Calculated properties

1. cubic PdRuAl2 (Fm-3m, no. 225), constrained to the Hf2RuPd lattice: r2SCAN-L (remark: doubtful) Fermi velocity averaged over the Fermi surface 4.086 10⁵ m/s
2. omega-phase Ti: r2SCAN Fermi velocity averaged over the Fermi surface 2.239 10⁵ m/s
3. Ag2AlSn (P4/mmm): LDA (remark: doubtful) Fermi velocity averaged over the Fermi surface 10.87 10⁵ m/s
4. tetragonal CoRbSe2 (I-4m2, no. 119): OFR2 (remark: doubtful) Fermi velocity averaged over the Fermi surface 3.105 10⁵ m/s